Computed values

HISS gives molecular O₂ at an interstitial site in a-InGaZnO₄ (void-edge site that at charge 0 holds triplet O₂ bound end-on to In, O–In = 2.62 Å, distal O not bonded to a metal) (remark: a learned potential made the glass; not checked against measurements, and a related check on crystals missed; one site in one model; includes a lasting rearrangement of the glass) a (0/−2) charge transition level below the CBM of 1.03 eV and a (−1/−2) charge transition level below the CBM of 0.98 eV.